[r²SCAN+rVV10] C₉H₇BrCuN₃O₂ (P1̄, No. 2) (remark: without LO-TO splitting): ω_max(Γ) = 3249 1/cm
[r²SCAN+rVV10] BaLaMnSe₃ (Cmcm, No. 63) (remark: has imaginary modes; without LO-TO splitting): ω_max(Γ) = 220 1/cm
[r²SCAN+U] Cr2(PO4)Br (P21/c) (remark: without LO-TO splitting): ω_max(Γ) = 1221 1/cm
[r²SCAN+U] CoMnCr₂O₆ (R3, No. 146) (remark: without LO-TO splitting): ω_max(Γ) = 656 1/cm